When a surface Ga atom (bonded to O and 3 N; 1.8 Å below the surface's top heavy atom; one of 12 alike) of GaN(0001), with OH on three in four of the top Ga atoms and H2O on the rest is calculated with HSE06 ΔSCF on r2SCAN+rVV10 geometries (remark: its lab check passed, but had no case like this; the slab has an unscreened polarization field; the surface is metastable, as it has a lower form; its calibration, in a metal, may not carry over), the Ga 2p3/2 core ionization energy (vacuum-level reference, calibrated using one measured peak) is 1122.29 eV.
When a surface Ga atom (bonded to 4 O, and to Cl of the adsorbate; 1.9 Å below the adsorbate-free surface's top heavy atom) beside intact adsorbed BCl3 on bare, unpassivated amorphous InGaZnO₄ (θ = 0.86 nm⁻²) is calculated with HSE06 ΔSCF on r2SCAN+rVV10 geometries (remark: its lab check passed, but had no case like this; one small patch, and a learned potential made the glass; partly dissociated, with a bond stretched by over 18%; its calibration, in a metal, may not carry over; at best metastable, as a reacted form is lower), the gallium 2p3/2 ionisation energy referred to the adsorbate-free surface's vacuum level after calibration against a single measured line is 1123.79 eV.